Simulation summary

| Formula | Symmetry | Functional | PBEsol gap of the bands other than f, at the valence in the Hubbard-I limit [eV] |
|---|---|---|---|
| KDyC2O6 | C2/c, monoclinic | PBEsol | 4.3 |